DFT results

* Sr<sub>2</sub>Au<sub>3</sub>Ga<sub>6</sub> (P-62m), (10-10) surface, 20.3 Å film: HISS calculated bandgap energy 0.00 eV
* RbAuCdS2 (Pcca), (001) surface, 10.4 Å film: PBEsol calculated bandgap energy 0.66 eV; vs experimental value: bulk RbAuCdS2 (orthorhombic): band gap 2.81 eV
* β-molybdenum digermanide (I4/mmm), (100) surface, 9.9 Å film: SCAN+rVV10 calculated bandgap energy 0.00 eV; vs experimental value: bulk MoGe2 (phase not stated): band gap 0 eV (metallic, no gap)
* Al2O3 (P63/mmc), (10-10) surface, 7.8 Å film: sX-LDA calculated bandgap energy 4.20 eV; vs experimental value: bulk Al2O3 (phase not stated): band gap 8.8 eV (direct)
* Ti<sub>2</sub>MoNi (P4/mmm), (110) surface, 6.6 Å film: r2SCAN calculated bandgap energy 0.00 eV
* CuCd<sub>2</sub>AlS<sub>4</sub> (I-4): r2SCAN calculated bandgap energy 1.33 eV
* MnFe<sub>2</sub>Ni<sub>2</sub> (P4/mmm), (110) surface, 3.5 Å film: PBEsol+DMFT calculated bandgap energy 0.00 eV
* Cs2InBr5 (P4/mmm): LDA calculated bandgap energy 1.78 eV
* Mg5BeS3Te3 (Cm): r2SCAN50 calculated bandgap energy 5.39 eV
* HfZrMoIr (F-43m), (110) surface, 4.6 Å film: PBEsol calculated bandgap energy 0.00 eV
* Mg<sub>4</sub>RhNi (P4/mmm), (110) surface, 11.0 Å film: HSE06 calculated bandgap energy 0.00 eV
* CoPtSi (F-43m), (110) surface, 9.6 Å film: PBEsol calculated bandgap energy 0.00 eV
* Hf<sub>4</sub>Zn<sub>2</sub>In<sub>5</sub> (P2/m): HSE06 calculated bandgap energy 0.00 eV
* Cr<sub>5</sub>Ir (P4/mmm), (110) surface, 8.0 Å film: r2SCAN (remark: doubtful) calculated bandgap energy 0.00 eV
* Mn<sub>2</sub>AlO<sub>6</sub> (P-31m), (10-10) surface, 16.3 Å film: optPBE-vdW calculated bandgap energy 0.00 eV
* Y6SiSe3S2 (C2/m): PBEsol calculated bandgap energy 0.00 eV
* ordered PbS₀.₂₅Se₀.₂₅Te₀.₅ (Cm), (010)-oriented surface, 11.0 Å film: sX-LDA calculated bandgap energy 0.77 eV
* InGa<sub>2</sub>N<sub>2</sub>As (P3m1), (11-20) surface, 5.3 Å film: HSE06 calculated bandgap energy 1.13 eV
* CaAg<sub>4</sub>P<sub>2</sub> (P4<sub>2</sub>/mnm), (001) surface, 4.1 Å film: v2-sregTM calculated bandgap energy 0.66 eV
* CoPtCu<sub>5</sub> (Cm): PBEsol calculated bandgap energy 0.00 eV
* Pd<sub>2</sub>Ag<sub>5</sub> (C2/c): HSE06 calculated bandgap energy 0.00 eV
* Ga<sub>2</sub>AlB<sub>2</sub>As<sub>5</sub> (Cm), (010) surface, 7.4 Å film: HISS calculated bandgap energy 1.76 eV
* CaHg<sub>2</sub> (P6/mmm), (11-20) surface, 9.8 Å film: PBEsol calculated bandgap energy 0.00 eV
* LuScNb2Si2 (P4mm): r2SCAN-L calculated bandgap energy 0.00 eV
* Au<sub>5</sub>Cu<sub>4</sub> (I4/mmm), (001) surface, 5.5 Å film: r2SCAN calculated bandgap energy 0.00 eV
* MgHg<sub>4</sub>S<sub>4</sub>Se (Imm2): HSE06 calculated bandgap energy 0.74 eV
* In5Sn (R32), (10-10) surface, 9.9 Å film: LDA calculated bandgap energy 0.00 eV
* AsSeBr (P2<sub>1</sub>/m): DD-r2SCANH calculated bandgap energy 1.73 eV
* ZrSnS4 (C2/m), sheet, 1 layer: HSE06+D3(BJ) calculated bandgap energy 2.18 eV
* Y2PtTe (R-3m), (11-20) surface, 8.2 Å film: HSE06 calculated bandgap energy 0.00 eV
* Cs<sub>2</sub>AgGaCl<sub>6</sub> (Fm-3m), (110) surface, 7.2 Å film: LDA calculated bandgap energy 2.00 eV
* Hf2Co6B, (111) film, about 9 Å thick (on the ordered crystal's own axes), with Ir for the outermost Co: PBEsol+DMFT calculated bandgap energy 0.00 eV